First-principles data

We ran rev-vdW-DF2 on ZnAs2Cl2 in R-3m and found that its volume is 23.8 Å³/atom.
When MgBe3O4 in P63mc is calculated with r2SCAN, the volume is 8.0 Å³/atom.
We ran r2SCAN on SmNiB4 in Cmmm and found that its volume is 10.0 Å³/atom.
When TiTa2 in P-3m1 is calculated with r²SCAN+rVV10, the volume is 17.6 Å³/atom.
We ran r²SCAN+rVV10 on IrAsTe in P213 and found that its volume is 19.7 Å³/atom.
When CuHg2GaTe4 in I-42m is calculated with r²SCAN+rVV10, the volume is 30.6 Å³/atom.
We ran r2SCAN on LiTl2FeF6 in Fm-3m and found that its volume is 14.0 Å³/atom.
We ran HSE06 on Ag2ScInS4 in Imma and found that its volume is 19.8 Å³/atom.
When FeCrO3 in Pna2_1 is calculated with r²SCAN+U, the volume is 10.4 Å³/atom.
When LiPd2Te in Fm-3m is calculated with r2SCAN, the volume is 16.4 Å³/atom.
When Mg2HfN2 in P6_3mc is calculated with r²SCAN+rVV10, the volume is 13.4 Å³/atom.
We ran r²SCAN+rVV10 on Bi2SeS2 in Pnma and found that its volume is 26.1 Å³/atom.
We ran r2SCAN on Sr2PtInGaAs3 in P3m1 and found that its volume is 25.7 Å³/atom.
When BaMn2Te5 in P4/nmm is calculated with r²SCAN+rVV10, the volume is 34.4 Å³/atom.
We ran rev-vdW-DF2 on nitrogen trifluoride (NF3) in I-43m and found that its volume is 18.3 Å³/atom.
We ran HSE06 on Hg2CdS3 in C2 and found that its volume is 25.6 Å³/atom.
We ran r2SCAN on AgBe3AlO5 in R-3m and found that its volume is 8.5 Å³/atom.
When KUS3 in Pnma is calculated with HSEsol, the volume is 26.2 Å³/atom.
When Mg4CdS5 in P3m1 is calculated with r2SCAN, the volume is 23.2 Å³/atom.
When SrLaNb2O3N3 in Pmc2_1 is calculated with HSE06, the volume is 13.3 Å³/atom.
We ran r2SCAN on AcPtAs in P2_13 and found that its volume is 25.0 Å³/atom.
We ran r2SCAN on aluminum diboride (AlB2) in Immm and found that its volume is 9.2 Å³/atom.
We ran r2SCAN on Ra4Ba2Hf5TiO18 in P-3m1 and found that its volume is 14.6 Å³/atom.
When Hf2(BO4)(PO4) in I-4m2 is calculated with r2SCAN, the volume is 10.0 Å³/atom.
We ran r2SCAN on La6Al14Sn20Sb19 in P-3m1 and found that its volume is 32.3 Å³/atom.
When ZnGeTe2 in P3m1 is calculated with r²SCAN+rVV10, the volume is 28.0 Å³/atom.
We ran r2SCAN on Zr5NbN6 in C2/m (NM calculation) and found that its volume is 11.8 Å³/atom.
We ran PBEsol on SrCu2Al in P6_3/mmc and found that its volume is 20.6 Å³/atom.
When Ni15Ti4O24 in P-3m1 is calculated with r²SCAN+U, the volume is 10.1 Å³/atom.
When lithium diselenide (Li2Se2) in R-3m is calculated with r²SCAN+D4, the volume is 22.8 Å³/atom.
When NbAl in P4/mmm is calculated with r2SCAN, the volume is 16.7 Å³/atom.
When Tc2OsN in P-6m2 is calculated with r2SCAN, the volume is 11.8 Å³/atom.